First-principles data

optB88-vdW run on Cs₂AgF₄ (No. 64) finished: spin moment of Ag = 0.43 μB